Computed values

When a surface O atom (bonded to 6 La; 3.2 Å below the surface's top heavy atom; one of 2 alike) of hydroxylated hexagonal La2O3(0001), with 10.0 OH per nm² is calculated with r2SCAN ΔSCF on r2SCAN+rVV10 geometries (remark: its lab check passed, but had no case like this; one of several forms of this termination; the surface is metastable, as it has a lower form; the substrate's O line converged slowly), the initial-state part of the O 1s shift (relative to the substrate's own line) is -0.17 eV.
We ran ωB97M-V//ωB97X-D3(BJ) on gaseous TiHCl (name: chlorohydridotitanium) (remark: a ground state's spin is unsure) and found that its Ti 3d share of the extra electron's orbital in the relaxed anion is 87 %, its share of the extra electron's orbital in the relaxed anion that lies outside the free atoms' occupied shells is 7 % and its root-mean-square radius of the extra electron's orbital in the relaxed anion is 1.3 Å.